Calculated properties

formula & space group & system & functional & remark & result & lab value \\
\hline
RbVCl6 & C2/m & - & HSE & - & energy of formation -1.32 eV per atom & - \\
InAl5As6 & C222 & - & PET-OMat-S+D3(BJ) (machine-learned potential) & - & lowest optical phonon at the zone centre (negative if imaginary) 61.29 cm⁻¹; mean lattice thermal conductivity at 300 K 22.75 W/(m K); mean lattice thermal conductivity at 300 K with a single isotope of each element 22.79 W/(m K) & - \\
Sn3SiO8 & P-4m2 & at 2.5 GPa & r²SCAN & - & volume 12.2 Å³ per atom & - \\
tantalum(II) oxide & P4/nmm & - & LDA & - & density of states within about 0.2 eV of the Fermi level 0.585 states/eV per atom; mean Fermi velocity 4.380 10⁵ m/s & - \\
Y2Pd2PBiO2 & P4mm & - & GGA-PBEsol & - & lowest optical phonon at the zone centre (negative if imaginary) 50.32 cm⁻¹ & - \\
YLiO2 & P6_3/mmc & - & GGA-PBEsol & - & elastic constant C44 -1.14 GPa & - \\
LiLuPdSn & F-43m & - & GGA-PBEsol & doubtful & static permittivity 26.6 & - \\
distrontium stannate & Cmce & -2% equibiaxial strain in (100) & r²SCAN & - & volume 14.5 Å³ per atom & - \\
rock-salt zinc monoxide & Fm-3m & ε_[111] = -0.5%, uniaxial & vdW-DF-cx & - & calculated band gap 1.01 eV & unstrained ZnO (phase not stated): band gap = 3.37 eV (direct, bulk, approximate) \\
TiSe2I2 & C2/m & in the unit cell of ZrSe2I2 & DSH & - & calculated band gap 2.30 eV & - \\
LiNaMoO4 & I-4 & - & r²SCAN & without LO-TO splitting & top optical phonon 912 cm⁻¹ & - \\
Cd2MgZn3Te6 & P1 & - & PBEsol+D3 & - & mean electron mass 0.09 electron masses & - \\